First-principles data

Formula & Symmetry & System & Theory & Remark & Result \\
\hline
α-Al2O3(0001) slab with O exchanged for 2 F at a density of 7.3 per nm², starting from the clean surface & - & recoil ejection of AlF from the surface, outward-normal kick to the whole AlF group incl. shared ligands, 2 Al-O, 3 Al-F and 1 F-Al bonds to the surface, Al 1.30 Å below the highest atom, 1.37 nm² cell, 0 K & DFT-r2SCAN & on a coarse k-mesh that may miss the band edges & computed pre-kick E_gap of the slab 5.52 eV \\
tetragonal BaTiO3 (barium titanium oxide) & P4mm & (110) slab, tetragonal perovskite structure, 16.8 Å slab, relaxed in the 1×1 cell, a cut that shares one atomic plane's atoms between the two sides, with O outermost on both sides & DFT-r2SCAN & in r2SCAN the structure is unstable, or nearly so, even before it's strained; may depend on the slab's thickness; on a k-mesh that may miss the band edges & computed energy gap of the slab with surface states taken into account 2.54 eV \\
initially bare amorphous HfO2, with O replaced by 2 F at 10.0 per nm² & - & recoil ejection of HfF from the surface, outward-normal kick to the whole HfF group incl. shared ligands, 5 Hf-O, 2 Hf-F and 1 F-Hf bonds to the surface, Hf 3.97 Å below the highest atom, 1.19 nm² cell, 0 K & DFT-r2SCAN & a learned potential made the glass; on a coarse k-mesh that may miss the band edges & computed pre-kick E_gap of the slab 4.59 eV \\
hexagonal InN (indium(III) nitride) & P6_3mc & (10-10) slab, wurtzite, 18.4 Å thick slab, relaxed 1×1 surface cell, cleaved across an interlayer spacing of 2.05 Å, both faces terminated by In and N & DFT-r2SCAN & on a k-mesh that may miss the band edges & computed energy gap of the slab with surface states taken into account 0.25 eV \\